Computed values

formula & case & theory & shortest interfacial Cl-W bond, adsorbate Cl to substrate W [angstrom] \\
\hline
Cl2 adsorbed on bare W(110) & coverage 0.88 per nm², reacted: split into 2 × Cl (on W), 1 Cl-Cl bond opened & r²SCAN+rVV10 & 2.48 \\